Computed values

A (10-10) film of Y6MnSn2 (about 14 Å thick (on the ordered crystal's own axes), with Ge for the outermost Sn) was studied in PBEsol, where its mean distance to the nearest neighbour equals 2.967 Å, its height between the outermost atoms equals 12.00 Å and its distance from a replaced site to the nearest atom of the rest of the film equals 2.882 Å.

Within HSE06, the SnGe4Se4Te (11-20) surface (R3m) (8.0 Å film) is found to have a computed band gap of 1.3 eV.

Within HSE06, KTcO3 (potassium technetium oxide) (P21/m) is found to have a computed smallest direct gap of 2.509 eV and a hole mass (harmonic mean over directions) of 4.786 m_e.

Tin-site cobalt in ζ′-SnAu5 (1 in 4) was studied in rev-vdW-DF2 (remark: doubtful: it includes the strain energy of another functional's geometry), where its substitution energy equals 1.4 eV.